## RbKCl4 (P-1)
r2SCAN results
remark: doubtful: it includes the strain energy of another functional's geometry
formation energy referenced to the C2/m phases of KCl2 and RbCl2: 5.104 meV/atom

## RbK3Cl8 (P1)
r2SCAN results
remark: doubtful: it includes the strain energy of another functional's geometry
formation energy referenced to the C2/m phases of KCl2 and RbCl2: 3.303 meV/atom